Simulation summary

tetragonal MnGa3As4 (manganese gallium arsenide) (I-42m) by r²SCAN -> formation energy from the elements -0.35 eV atom⁻¹
monoclinic VOF (P21/c) by r2SCAN+U -> formation energy from the elements -2.83 eV atom⁻¹
triclinic BPTeSe3 (P-1) by r2SCAN+rVV10 -> formation energy from the elements -0.15 eV atom⁻¹
BaSiBi2 (P-1) by r²SCAN -> formation energy from the elements -0.54 eV atom⁻¹
rhombohedral PbMnZrO5 (lead manganese zirconium oxide) (R3) by r2SCAN+U+rVV10 -> formation energy from the elements -2.43 eV atom⁻¹
tetragonal Ba2TiSiP4 (P-4m2) by r²SCAN -> formation energy from the elements -0.83 eV atom⁻¹
orthorhombic In3C (indium carbide) (Pmma) by r²SCAN -> formation energy from the elements 0.03 eV atom⁻¹
orthorhombic intermetallic YMn2IrPd2 (Pmmm) by r²SCAN -> formation energy from the elements -0.60 eV atom⁻¹
rhombohedral LaAlGe3 (lanthanum aluminum germanide) (R3m) by r²SCAN -> formation energy from the elements -0.46 eV atom⁻¹
tetragonal TeO (P42/mnm) by r2SCAN+rVV10 -> formation energy from the elements -0.68 eV atom⁻¹
BaPdAs2 (Cmmm) by r²SCAN -> formation energy from the elements -0.87 eV atom⁻¹
cubic Ba2PdHfO6 (barium palladium hafnium oxide) (Fm-3m) by r²SCAN -> formation energy from the elements -2.65 eV atom⁻¹
rhombohedral MgScGaHfO6 (R3), no spin by r²SCAN -> formation energy from the elements -3.17 eV atom⁻¹
cubic Na2LiMnH6 (sodium lithium manganese hydride) (Fm-3m) by r²SCAN -> formation energy from the elements -0.24 eV atom⁻¹
rhombohedral intermetallic TiNi (R3m) by r²SCAN -> formation energy from the elements -0.35 eV atom⁻¹ [experiment: TiNi (phase not stated): formation enthalpy -67.8 kJ/mol]
MgAl2Se4 (P-42m) by r2SCAN+rVV10 -> formation energy from the elements -0.95 eV atom⁻¹